Task: estimate the HSE06 result for Cr replacing Si (CrSi) in beta-silicon nitride.
Answer: nearest-neighbor Cr-N distance (charge state -2) 1.94 Å and off-center displacement of Cr (charge state -2) 0.05 Å